Crystal & Space group & Case & Theory & Remark & Result & measured \\
\hline
Ba2 Ca1 S3 & P$\bar{3}$m1 & $\mathrm{P_{S}}$ defect (next to 3 Ba and 3 Ca), 1 in 12 & B3LYP & doubtful & theoretical max. energy gap near E$_F$ 1.554 eV & - \\
gamma-indium monoselenide & - & $\mathrm{Re_{In}}$ defect (site 2 of 2), 1 in 14 & HSE12 & - & theoretical max. energy gap near E$_F$ 1.415 eV; theoretical occupied-unoccupied gap 1.415 eV & undoped InSe (rhombohedral, R3m): band gap 1.32 eV (indirect) \\